First-principles data

According to r2SCAN0, Cs2Rb2AgAu3S2Se2 (space group P1) (remark: doubtful: it includes the strain energy of another functional's geometry) has an energy of mixing from CsRbAg2SSe and CsRbAu2SSe in the Amm2 structure of -5.193 meV/atom.